Ti-Mo-Pd compound TiMoPd₄ [C2/m] by PBEsol => electronic DOS in a window of about ±0.2 eV centered on the Fermi energy 0.694 states/eV per atom, Hill-averaged shear modulus GH 92.60 GPa, VRH Young's modulus 243.9 GPa, Poisson's ratio νH in the Hill approximation 0.317, polycrystalline P-wave velocity 5.651 km s⁻¹, polycrystalline transverse sound velocity 2.926 km s⁻¹